At the HSE06 hybrid DFT level, ZnSe (zinc selenide) (+3% uniaxial strain along [001]) shows a calculated smallest direct gap of 2.327 eV. In the lab, unstrained ZnSe (F-43m) shows a band gap of 2.6 eV (0 K).
At the r2SCAN meta-GGA level, FeMnNb4Ta4 (space group Cmmm, No. 65) (+1.6% uniaxial strain along [010]) shows a volume of 16.5 Å³/atom.
According to PET-OMat-S (machine-learned potential), AlCoRuMn (space group F-43m, No. 216) has a longitudinal speed of sound in a polycrystal of 6.661 km/s, a transverse speed of sound in a polycrystal of 3.678 km/s and an elastic Debye temperature of 526.5 K.
At the r2SCAN meta-GGA level, Pd2Ta (space group Immm, No. 71) (-2.25% uniaxial strain along [001], other dimensions held) shows a mean distance to the nearest neighbour of 2.746 Å, a shortest distance from Ta to its first shell of neighbours of 2.756 Å and a longest distance from Ta to its first shell of neighbours of 2.876 Å.